GW (G₀W₀@r2SCAN) gives pyrophanite (manganese titanate) in R$\bar{3}$, #148 a theoretical least direct gap of 3.37 eV, a theoretical band gap with spin-orbit coupling of 3.33 eV, a quasiparticle weight at valence top of 0.69 and a quasiparticle weight at conduction bottom of 0.70.
r2SCAN gives Al1 Mn1 Ru1 W1 in F$\bar{4}$3m, #216 a states at Fermi level with spin-orbit coupling of 0.14 per eV per atom and a cohesive energy with spin-orbit coupling of 5.39 eV/atom.